Computed values

Within r²SCAN-D4//ωB97X-D3(BJ), dissociative electron attachment to gas-phase SnF4(PH3) yielding F⁻ and SnF3(PH3) (remark: not checked against measurements) is found to have a thermodynamic threshold energy at 0 K of 1.35 eV.
Within PBE0-D3(BJ)//ωB97X-D3(BJ), the gas-phase dissociative electron attachment e⁻ + BrCl → Br + Cl⁻ (remark: not checked against measurements) is found to have a thermodynamic threshold energy at 0 K of -1.28 eV.
Interstitial N diffusion in V (vanadium) (#229) (exposed to NH3 and H2 at 1 bar each, extrapolated from infinite dilution, ignoring compound formation) was studied in r²SCAN + harmonic transition-state theory (remark: this method missed its lab check on diffusivities; run without spin, though r2SCAN would give the crystal moments; beyond the dilute limit, so only a formal value), where its common logarithm of the permeability coefficient in atoms per metre per second at 100 °C equals 38.9, its common logarithm of the permeability coefficient in atoms per metre per second at 400 °C equals 32.2 and its common logarithm of the permeability coefficient in atoms per metre per second at 800 °C equals 29.3.
W in place of one Si atom in the top plane of the Si-terminated hexagonal MoSi2(10-11) surface was studied in rev-vdW-DF2 (remark: this method missed its lab check on pure metals), where its substitutional formation energy E_form (W supplied by solid tungsten, Si removed to solid silicon) equals 2.35 eV and its segregation energy E_seg with respect to the same type of site at a depth of 4.5 Å (negative if this site is favoured) equals -0.11 eV.
Within a collision-limit estimate on PBE0-D3(BJ), the gas-phase reaction [Ti(OMe)4]2 → 2 Ti(OMe)4 (remark: not checked against measurements; at the collision or kT/h limit) is found to have a log10 of an upper bound on the high-pressure rate constant in s⁻¹ at 400 °C of 13.1.
Within r²SCAN, a free-standing 0.61 nm thick (100) film of Al3Sc (scandium trialuminide) (#221) (3 atomic layers, Al-terminated on both sides, ordered F adlayer of 6 atoms/nm² on the top surface) is found to have a DOS at EF per conductor atom of 0.452 states/(eV atom).
Within DFT-LDA, the 8-formula-unit CaTiO3 perovskite supercell with 6 Sn substituted for Ti (monodomain at 0 K and constant strain, one unstressed quasi-random configuration, SG P21, pseudocubic lattice parameters a ≤ b ≤ c) (remark: the same calculation in r2SCAN+rVV10 missed its lab check; r2SCAN+rVV10 overestimates undoped CaTiO3's permittivity) is found to have an avg. static dielectric constant κ of 24.1, a static relative permittivity along the a axis of 33.0, a static εr along b of 19.4 and a c-axis static κ of 19.9.
NH2(a) → NH(a) + H(a) on NiSi(111)-Ni/Si was studied in RPBE//rev-vdW-DF2, where its activation energy (Ea) relative to the adsorbed reactant state equals 1.03 eV.
the CH3CH(CH3)CH3 adsorbate on the Al/Ni-terminated NiAl(110) facet was studied in optB88-vdW//rev-vdW-DF2 (remark: the same calculation in rev-vdW-DF2 missed its lab check on binding energies), where its adsorption Gibbs free energy ΔG_ads(T, p) at T = 200 °C and p = 10 Pa, harmonic approximation equals 0.64 eV, its adsorption Gibbs free energy ΔG_ads(T, p) at T = 300 °C and p = 10 Pa, harmonic approximation equals 0.86 eV and its adsorption Gibbs free energy ΔG_ads(T, p) at T = 400 °C and p = 10 Pa, harmonic approximation equals 1.07 eV.
Within r²SCAN, an Ag_i center in beta-silicon nitride (net magnetization 0 μB (q = -1), 1 μB (q = -2)) (remark: one charge is never the lowest (negative U); from an extrapolated curve; such values missed their lab check) is found to have a reorganisation energy λ for q = -2, starting at the q = -1 equilibrium geometry of 2.18 eV.
the Nb–Tc pair (neutral atoms, isolated) (Φ = V/VC, with VC the bare-nucleus Coulomb repulsion, lowest electronic state found) was studied in scalar-relativistic r²SCAN (remark: not checked against measurements; r2SCAN's free Tc atom has a configuration that isn't the lowest in CCSD(T)), where its screening function at an interatomic distance of 1.6 Å equals 1.88e-05, its screening function at an interatomic distance of 1.8 Å equals -0.000293 and its screening function at an interatomic distance of 2 Å equals -0.000369.
A Ga atom (bonded to 5 O; 3.67 Å from the defect) at interstitial H (charge -1; as a hydroxyl; nearest metals In at 2.6 Å, Zn at 2.6 Å, Ga at 3.0 Å, Ga at 3.0 Å and Ga at 3.1 Å) in underdense amorphous InGaZnO4 of density 5.24 g/cm³ was studied in HSE06 on r²SCAN geometries (remark: such values missed their lab check; a learned potential made the glass; metals trap two of the electrons, and in HSE06 such forms are almost never as stable as charge +1), where its gallium-71 quadrupolar coupling C_Q equals 19.1 MHz.
Within CCSD(T)//ωB97X-D3(BJ), the gas-phase dissociative ionization e⁻ + HfH2Cl → HfHCl + H⁺ + 2 e⁻ (remark: not checked against measurements) is found to have a thermodynamic threshold energy at 0 K of 16.70 eV.
Within r²SCAN, an O atom (bonded to 3 In; 2.97 Å from the defect) at interstitial H (charge -1; as a hydroxyl; nearest metals Zn at 2.5 Å, In at 2.7 Å, In at 2.8 Å, Ga at 2.9 Å and Zn at 2.9 Å) in amorphous In-Ga-Zn oxide (In:Ga:Zn = 2:2:1) (remark: such values missed their lab check; a learned potential made the glass; it may ionize in a larger cell; metals trap two of the electrons, and in HSE06 such forms are almost never as stable as charge +1; includes a lasting rearrangement of the glass) is found to have a ¹⁷O quadrupole coupling constant (C_Q) of 5.99 MHz and an electric-field-gradient (EFG) asymmetry η of 0.43.
Within ωB97M-V without VV10//ωB97X-D3(BJ), gaseous SiF3(NMe2) (name: (dimethylamino)trifluorosilane) (remark: not checked against measurements) is found to have a mean static electronic polarisability of 8.30 Å^3.
rutile TiO2 ((111) film strained 50% of the way to the lattice of IrO2, space group C2/m, the ideal rutile cell's axes a ≤ b, single domain at 0 K and fixed strain) was studied in r²SCAN+rVV10 with PBEsol's Born charges and ε∞ (remark: this method missed its lab check; its symmetry isn't settled; undoped rutile TiO2 comes out much too soft), where its smallest principal static dielectric constant εs,min equals 122, its second-largest principal static dielectric constant equals 220 and its highest principal value of the static permittivity tensor equals 418.